compound, symmetry, system, method, remark, formation energy [eV]
PdSrSb, P6_3/mmc, "Sb_{i}^× center, 24-atom supercell, referenced to the pure elements", r2SCAN, doubtful, 0.93